Calculated properties

formula & space group & system & functional & remark & equilibrium activation energy of diffusion by Pd vacancies, from its most stable site (Pd-rich) [eV] & equilibrium activation energy of diffusion by Pd vacancies, from its most stable site (Si-rich) [eV] \\
\hline
Pd2Si & P-62m & dissolved Mn, rich limits set by the pure elements or spontaneous vacancies, ignoring other compounds & PBEsol on r2SCAN geometries & the same calculation in r2SCAN missed its lab check & 4.37 & 1.86 \\